Task: estimate the HSE06 result for Ga on Al's site next to a vacancy of N in wurtzite AlN (P63mc) (net spin 0 μB at charge -1 and 1 μB at charge -2, in a metastable form at charge -1) (remark: a lower electronic state was found; such values missed their lab check).
Answer: energy released on relaxing charge state -1 from the equilibrium geometry of charge state -2 to its own 0.82 eV, Huang–Rhys factor for lattice relaxation after the charge-state change -2 → -1, evaluated in charge state -1 23, effective phonon energy at charge -1, -1/-2 configuration coordinate 28 meV, energy released on relaxing charge state -2 from the equilibrium geometry of charge state -1 to its own 0.88 eV, Huang–Rhys factor for lattice relaxation after the charge-state change -1 → -2, evaluated in charge state -2 22 and effective phonon energy at charge -2, -1/-2 configuration coordinate 35 meV

Task: estimate the LDA on r²SCAN+rVV10 geometries result for a freestanding (101)-oriented tetragonal ZrO2 (P42/nmc) thin film with a thickness of 6 cation layers (bare, 1 Nb_Zr + 1 N_O per 45 Å² cell in the first subsurface cation layer, hkl on a = 3.6, b = 3.6, c = 5.2 Å) (remark: the same calculation in r2SCAN+rVV10 missed its lab check).
Answer: E_seg, energy with the dopant at the segregated site minus that with it at the film center -0.151 eV per Nb

Task: estimate the rev-vdW-DF2 result for the elementary step Al(acac)(CH3)2* → Al(acac)(CH3)* + CH3* on the platinum (111) surface (acac: acetylacetonate) (remark: this method missed its lab check).
Answer: transition-state level on the energy profile, with the gas-phase reactant as zero -1.47 eV

Task: estimate the r²SCAN+rVV10 result for the etch step (*O)3SiF + H2O(g) → (*O)2SiF(OH) + *OH (H2O breaking the Si-O back bond) on SiO2 (amorphous, F coverage 4.1 nm⁻²) (reacting Si: initial d(Si-F) = 1.56 Å, d(Si-O) = 1.61, 1.62, 1.64 Å, 1.62 Å bond broken, 1.45 nm² supercell) (remark: one patch of a glass that a learned potential made; one site of one small amorphous model; the surface is metastable, as it has a lower form).
Answer: Δμz per cell (TS − initial surface, z pointing out of the surface) 0.40 e Å and μ⊥(products adsorbed) − μ⊥(initial surface) per cell, positive toward the vacuum 0.08 e Å

Task: estimate the ωB97X-D3(BJ) result for the pre-reactive complex for the silylation reaction CuI + SiHCl3 → Cu(SiCl3) + HI in the gas phase (spin-zero state).
Answer: S − S(separated reactants) at 298 K and 1 bar -131.6 J/(mol K), length of the extra copper-chlorine bond connecting the two reaction partners 2.25 angstrom, Mayer bond order of the additional Cu–Cl bond between the two reactants 0.46 and total Hirshfeld charge of the reactant 1 fragment -0.18 e

Task: estimate the HISS result for interstitial O near the interface of SiO2 on Si(111) (2.9 Å into the amorphous SiO2 from interface 1, bonded to 1 O + 1 Si at charge 0, bonded to 2 Si at charge -2, Fermi level at the VBM of Si, against O2 molecules) (remark: one site in one model; includes a wider rearrangement of the stack; not checked against measurements).
Answer: formation energy, charge state -2 2.26 eV

Q: What does HSE06 give for P vacancy (V_P) near the heterojunction of pseudomorphic In0.5Ga0.5P with GaAs(001) (6.3 Å from interface 1 on the In0.5Ga0.5P side, at a site with 2 Ga and 2 In nearest neighbours) (remark: one site in one model; one charge is only metastable; includes a wider rearrangement of the stack; this method missed its lab check; includes rebonding)?
A: The mass-weighted structural difference between the equilibrium geometries in charge states -1 and -3 is 14.8 amu^½ Å.

Task: estimate the PBE0-D3(BJ)/SMD//B3LYP-D4 result for the cleavage of the Al–As bond by HBr in water for the AlCl2(H2O)-AsH2 cluster model of AlAs (3 additional explicit water molecules, 1 M preassociated etchant, direct pathway without adduct formation) (remark: this method missed its lab check; another path, with a much lower barrier, may be taken instead; the metal has fewer neighbors than in many solids, so may react far more easily than its film; the metal may hold too few waters; ωB97M-V's barriers on metals are below measured ones).
Answer: ΔG‡ at 25 °C (maximum rise in G from the reactants or any prior minimum) 44.2 kJ/mol and log10 of the pseudo-first-order Eyring rate constant per bond in s⁻¹ at 25 °C and 1 mol/L preassociated etchant 5.1

Task: estimate the RPBE result for an individual Hf atom on the (111) surface of Al (remark: the same calculation in r2SCAN+rVV10 missed its lab check on metal adatoms).
Answer: Ead, free-atom reference (negative for exothermic adsorption) -3.646 eV

Task: estimate the HSE06 result for a near-interface V_O–H complex for HfO2/SiO2 on Si(001) in model 2 (0.0 Å deep in Si, interface 1, top SiO2/Si(001) interface) (remark: one site in one model; shallow levels aren't counted).
Answer: charge state of lowest formation energy with EF at the silicon valence band edge 1 e and equilibrium defect charge for the Fermi level at EC of Si -1 e

Q: What does B3LYP-D4/C-PCM give for the third intermediate in the aqueous cleavage of the Si-O bond of SiF3-OGa(OH)2(H2O) (a cluster model of a silicate of Ga) by HF with H3O⁺ (3 further explicit waters, etchant at 1 mol/L, its parts already together, associative path; at this point: adduct)?
A: The Si-O bond distance (bond to the leaving group) is 1.836 angstrom.

Task: estimate the B3LYP-D4/C-PCM result for the second transition state in the aqueous cleavage of the Ge-O bond of Ge(OH)F2-OSiH3 (a cluster model of SiGe's oxide) by OH⁻ (3 further explicit waters, etchant at 1 mol/L, associative path; at this point: 2 H transfers).
Answer: Ge-O bond distance (bond to the leaving group) 1.785 angstrom and absolute value of the imaginary frequency 903 cm^-1

Task: estimate the RPBE result for nickel on W sites in the tetragonal WSi2(110) / Ti-terminated TiN(111) coincidence interface (one solute atom per 0.71 nm², with TiN strained 1.2% and 0.4% to fit a 4:9 surface-cell match at 0.2° rotation) (remark: not checked against measurements; an idealized interface, with no sites tried inside the TiN).
Answer: solute segregation energy to the energetically preferred site from a substitutional site in bulk WSi2 (negative if bound) -2.07 eV

Q: What does spin-polarized r²SCAN+rVV10 on geometries relaxed without spin give for a tetragonal PbZr0.5Ti0.5O3(001) thin film (space group P4mm) with chromium (001) top and bottom electrodes shorted together (17 cation planes thick, ending in (Zr,Ti)O2, ordered alloy, bcc Cr strained to fit the film, abrupt single-domain model) (remark: the same calculation in r2SCAN+rVV10 missed its lab check; carriers spilled into the film in r2SCAN+rVV10, so barriers and fields reflect a pinned band edge, not the interface; includes any change in the interface's bonding)?
A: The switching-induced shift of the electron injection barrier (P away from minus toward the electrode) is 0.87 eV.

Task: estimate the r²SCAN+rVV10 result for the etch step (*N)2(*NH)Si(OCH3) + HCl(g) → (*N)2(*NH)SiCl + CH3OH(g) (HCl replacing OCH3) on β-phase Si3N4 (0001) surface functionalized with NH2 at 6.0 groups/nm² and NH at 6.0 groups/nm² (simulation cell of 1.50 nm²) (remark: the saddle may be that of another motion).
Answer: Δμz per cell (TS − initial surface, z pointing out of the surface) -0.84 e Å

Q: What does optB88-vdW on rev-vdW-DF2 geometries give for an ordered monolayer of the carboxylic acid C7H5F9O2 (R-COOH → RCOO* + ½ H2, R = 1H,1H,2H,2H-perfluorohexyl) on bare Ru(0001) (2.65 molecules per nm², 1 per cell) (remark: not checked against measurements; noisy by about 0.05 eV)?
A: The substrate work function before coating is 5.33 eV.

Q: What does HSE06 on r²SCAN geometries give for a Ga atom (bonded to 5 O; to 4 O without the defect; 3.10 Å from the defect) at an O vacancy with one H 2.9 Å away (charge -1; as H on metal; the missing O was bonded to 3 Ga; the metals nearest to the vacant site are Ga at 1.6 Å, Ga at 1.6 Å, Ga at 2.1 Å, Ga at 3.4 Å and Ga at 3.4 Å) in a-Ga-Zn-O (cation ratio Ga:Zn = 5:1) (remark: such values missed their lab check; a learned potential made the glass; metals trap two of the electrons)?
A: The ⁷¹Ga QCC (C_Q) is -13.6 MHz.

Task: estimate the r²SCAN ΔSCF on HSE06 geometries result for an As atom (bonded to 1 S at 2.39 Å, 1 Ga at 2.60 Å and 1 In at 2.69 Å; bonded to the added S; 0.9 Å into the In0.5Ga0.5As from the interface) at an As dangling bond (backed by one As, one Ga and one In) with S in place of the As (charge 0; 1.3 Å into the In0.5Ga0.5As from the interface) in a stack of Al2O3 on As-terminated In0.5Ga0.5As(001) (remark: atoms' shifts narrowly missed their lab check; one small model of the interface; the alloy is an ordered stand-in).
Answer: As 3d BE shift vs. the same atom without the defect 0.35 eV

Task: estimate the DD-PBE0 on HSE06 geometries result for the Cu_{i}-N_{O} associate in α-Al2O3 (R-3c, No. 167) (charge +1, spin 1/2, about C1 symmetry, nucleus: N with 4 Al at 1.88 to 2.00 Å and 1 Cu at 1.90 Å, part of the defect, 1.9 Å from the atom with the most spin).
Answer: a_iso(¹⁴N) 14.2 MHz, nitrogen-14 anisotropic hyperfine parameter (A∥ − a)/2 8.11 MHz, ¹⁴N nuclear quadrupole coupling constant 1.72 MHz and atomic spin population (Voronoi partitioning) 0.143 electrons

Task: estimate the r²SCAN on HSE06 geometries result for the In_{Sn}-Ga_{Sn} associate in rutile SnO2 (P4_2/mnm, No. 136) (charge -1, spin 1/2, about Cs symmetry, nucleus: Sn with 6 O at 2.02 to 2.10 Å, 3.77 Å from the atom with the most spin) (remark: the isotropic part lacks core polarization).
Answer: isotropic ¹¹⁹Sn hyperfine coupling constant A_iso 22.0 MHz and anisotropic part (A∥ − a)/2 of the ¹¹⁹Sn hyperfine interaction -0.39 MHz

Q: What does harmonic transition-state theory on optB88-vdW//rev-vdW-DF2 give for adsorbed SiH3CH3 splitting into adsorbed CH3 and adsorbed SiH3 on the Si-terminated (111) facet of NiSi2, precovered with 1.7 PF3 nm⁻² (in-plane cell area 1.15 nm²) (remark: the same calculation in rev-vdW-DF2 missed its lab check on clean surfaces' barriers; an adsorbed state may be short-lived)?
A: The 300 °C reverse rate constant per site at unit coverages, log10(k/s⁻¹) is -10.5.

Task: estimate the RPBE//r²SCAN+rVV10 result for the reaction Mg(C5H5)2(g) → MgC5H5* + C5H5* (dissociative adsorption; MgC5H5 goes to the Ga atom and C5H5 to the N atom) at two top atoms that face each other across a trough (bare Ga and bare N) on GaN(11-20) surface without adsorbates (A = 1.14 nm² per surface cell) (remark: r2SCAN+rVV10 missed its lab check on barriers; a higher saddle may lie on the way; a lower path may exist; crowded by its periodic images; one fragment hasn't reached its own site; the saddle covers only a later part of the step).
Answer: activation barrier relative to the adsorbed state 2.72 eV, transition-state energy relative to the separated reactants 2.76 eV and maximum uphill energy along the reaction pathway, from any state to any later one 2.76 eV

Q: What does HSE06 ΔSCF on r²SCAN+rVV10 geometries give for an O atom (bonded to C, and to Zr of the surface) of intact adsorbed tBuCOOH on OH-terminated m-ZrO2(-111) (4.5 bridging OH nm⁻²) (adsorption density 0.75 nm⁻²) (remark: not checked against measurements; at best metastable, as a reacted form is lower)?
A: The core-level O 1s binding-energy shift (relative to O bonded to C in gaseous tBuCOOH) is -0.70 eV.

Q: What does r2SCAN give for cleavage through a sheet of Fe on Mo sites in the (100) plane of Mo (Im-3m) (2.52 Fe per nm² or 1 per 4 primitive cells of the plane, neutral cell, cut between atomic planes 1.58 Å apart, with Fe in the crystal before cleaving) (remark: r2SCAN probably overstates the clean faces' magnetism)?
A: The QTAIM atomic charge q(Fe) is -0.04 e, the closest Fe-Mo contact is 2.726 angstrom, the magnetic moment on the Fe atom is 2.95 Bohr magnetons and the length increase ΔL perpendicular to the sheet is -0.04 angstrom.